First-principles data

Task: estimate the DD-r2SCAN result for the complex formed by zinc-site gallium and the zinc vacancy in ZnO (zinc(II) oxide) (spin magnetic moments of 1 and 0 μB in charge states 0 and -1, respectively).
Answer: ΔQ in the one-dimensional configuration coordinate diagram (0/-1) 2.58 amu^½ Å and maximum atomic displacement between charge states 0 and -1 0.17 angstrom

Task: estimate the DD-r2SCAN result for germanium-site copper in rutile germania (spin magnetic moments of 3 and 2 μB in charge states 0 and -1, respectively).
Answer: ΔQ in the one-dimensional configuration coordinate diagram (0/-1) 2.28 amu^½ Å and maximum atomic displacement between charge states 0 and -1 0.19 angstrom

Q: What does HSE give for silicon-site iron in 3C-silicon carbide (space group F-43m, #216) (spin magnetic moments of 2 and 1 μB in charge states +2 and +1, respectively) (remark: the spin is unsure)?
A: The ΔQ in the one-dimensional configuration coordinate diagram (+2/+1) is 0.46 amu^½ Å and the maximum atomic displacement between charge states +2 and +1 is 0.03 angstrom.

Q: What does r²SCAN give for gallium-site strontium in β-gallium(III) oxide (space group C2/m, #12) (Ga site with O coordination number 6 and average bond distance 2.00 Å, supercell moment 1 μB for charge 0, 0 μB for charge -1) (remark: the same atoms are lower as another defect)?
A: The ΔQ in the one-dimensional configuration coordinate diagram (0/-1) is 2.29 amu^½ Å and the maximum atomic displacement between charge states 0 and -1 is 0.17 angstrom.

Q: What does HSE give for a manganese substitutional in diamond (carbon) (spin magnetic moments of 1 and 0 μB in charge states 0 and -1, respectively)?
A: The ΔQ in the one-dimensional configuration coordinate diagram (0/-1) is 0.17 amu^½ Å and the maximum atomic displacement between charge states 0 and -1 is 0.01 angstrom.

Task: estimate the HISS result for the complex formed by indium-site tin and the indium vacancy in bixbyite indium(III) oxide (space group Ia-3, #206) (In sites: CN = 6 to O, d$_{avg}$ = 2.18 Å, and CN = 6 to O, d$_{avg}$ = 2.19 Å, M = 1 μB (q = -1), 0 μB (q = -2), metastable at q = -2) (remark: one charge is never the lowest (negative U)).
Answer: ΔQ in the one-dimensional configuration coordinate diagram (-1/-2) 2.75 amu^½ Å and maximum atomic displacement between charge states -1 and -2 0.13 angstrom

Task: estimate the DD-r2SCAN result for lanthanum-site nickel in hexagonal lanthana (spin magnetic moments of 4 and 3 μB in charge states +1 and 0, respectively) (remark: the same atoms are lower as another defect).
Answer: ΔQ in the one-dimensional configuration coordinate diagram (+1/0) 3.58 amu^½ Å and maximum atomic displacement between charge states +1 and 0 0.23 angstrom

Task: estimate the r²SCAN result for oxygen-site selenium in monoclinic zirconium dioxide (O site with Zr coordination number 4 and average bond distance 2.21 Å, supercell moment 1 μB for charge +5, 0 μB for charge +4) (remark: it has rearranged away from the named sites; one charge is never the lowest (negative U); an unsure charge correction; one charge would lose its carrier to a band).
Answer: ΔQ in the one-dimensional configuration coordinate diagram (+5/+4) 1.91 amu^½ Å and maximum atomic displacement between charge states +5 and +4 0.11 angstrom

Task: estimate the DD-r2SCAN result for F on O's site next to Sn on Si's site in alpha-quartz SiO2 (space group P3221) (net spin 1 μB at charge 0 and 0 μB at charge -1, in a metastable form at charge -1) (remark: it has rearranged away from the named sites).
Answer: ΔQ in the one-dimensional configuration coordinate diagram (0/-1) 4.97 amu^½ Å and maximum atomic displacement between charge states 0 and -1 0.40 angstrom

Q: What does DD-r2SCAN give for the complex formed by silicon-site carbon and silicon-site hafnium in beta-silicon nitride (space group P6$_3$/m, #176) (μ$_{tot}$(q = +1) = 1 μB, μ$_{tot}$(q = 0) = 0 μB, q = +1 in a metastable atomic configuration)?
A: The ΔQ in the one-dimensional configuration coordinate diagram (+1/0) is 2.43 amu^½ Å and the maximum atomic displacement between charge states +1 and 0 is 0.16 angstrom.

Task: estimate the DD-r2SCAN result for hafnium-site germanium in hafnon (hafnium orthosilicate) (spin magnetic moments of 0 and 1 μB in charge states 0 and -1, respectively) (remark: one charge is never the lowest (negative U)).
Answer: ΔQ in the one-dimensional configuration coordinate diagram (0/-1) 3.51 amu^½ Å and maximum atomic displacement between charge states 0 and -1 0.29 angstrom

Q: What does HSE give for H_i point defect near the interface of a-ZrO$_2$ on a-Al$_2$O$_3$ (within amorphous Al$_2$O$_3$, 0.3 Å off interface 2, attached to 1 O in charge state q = +1, to 2 Zr in charge state q = -1) (remark: one site in one model; its depth differs with its charge; this method missed its lab check; includes rebonding)?
A: The ΔQ = (Σ m$_i$ ΔR_i²)^½ between charge states +1 and -1 is 12.2 amu^½ Å.

Q: What does DD-r2SCAN give for hafnium-site rhodium in ordered Hf$_{0.5}$Zr$_{0.5}$O$_2$ (space group Pc, #7) (μ$_{tot}$(q = -4) = 1 μB, μ$_{tot}$(q = -5) = 0 μB, q = -4 in a metastable atomic configuration) (remark: it has rearranged away from the named sites; one charge is never the lowest (negative U))?
A: The ΔQ in the one-dimensional configuration coordinate diagram (-4/-5) is 3.43 amu^½ Å and the maximum atomic displacement between charge states -4 and -5 is 0.27 angstrom.

Task: estimate the HSE result for the complex formed by a gold substitutional and a silicon self-interstitial in Si (silicon) (μ$_{tot}$(q = 0) = 1 μB, μ$_{tot}$(q = -1) = 0 μB, q = 0 in a metastable atomic configuration) (remark: it has rearranged away from the named sites; one charge is never the lowest (negative U)).
Answer: ΔQ in the one-dimensional configuration coordinate diagram (0/-1) 16.33 amu^½ Å and maximum atomic displacement between charge states 0 and -1 1.11 angstrom

Task: estimate the DD-r2SCAN result for gallium-site rhodium in GaAs (gallium(III) arsenide) (spin magnetic moments of 0 and 1 μB in charge states +2 and +1, respectively).
Answer: ΔQ in the one-dimensional configuration coordinate diagram (+2/+1) 2.45 amu^½ Å and maximum atomic displacement between charge states +2 and +1 0.11 angstrom

Task: estimate the DD-r2SCAN result for In on Ge's site next to a vacancy of Ge in diamond-cubic Ge (space group Fd-3m) (net spin 0 μB at charge -1 and 1 μB at charge -2) (remark: it has rearranged away from the named sites; the spin is unsure; depends on the cell's size).
Answer: ΔQ in the one-dimensional configuration coordinate diagram (-1/-2) 0.61 amu^½ Å and maximum atomic displacement between charge states -1 and -2 0.02 angstrom

Task: estimate the HISS result for an aluminum self-interstitial in alpha-aluminum oxide (μ$_{tot}$(q = -1) = 0 μB, μ$_{tot}$(q = -2) = 1 μB, q = -1 in a metastable atomic configuration).
Answer: ΔQ in the one-dimensional configuration coordinate diagram (-1/-2) 2.99 amu^½ Å and maximum atomic displacement between charge states -1 and -2 0.32 angstrom

Q: What does DD-r2SCAN give for a vacancy of O in rutile TiO2 (space group P42/mnm) (net spin 1 μB at charge +1 and 2 μB at charge 0) (remark: depends on the cell's size)?
A: The ΔQ in the one-dimensional configuration coordinate diagram (+1/0) is 1.86 amu^½ Å and the maximum atomic displacement between charge states +1 and 0 is 0.09 angstrom.

Task: estimate the HSE result for aluminum-site osmium in AlN (aluminum nitride) (spin magnetic moments of 2 and 1 μB in charge states +3 and +2, respectively).
Answer: ΔQ in the one-dimensional configuration coordinate diagram (+3/+2) 1.86 amu^½ Å and maximum atomic displacement between charge states +3 and +2 0.11 angstrom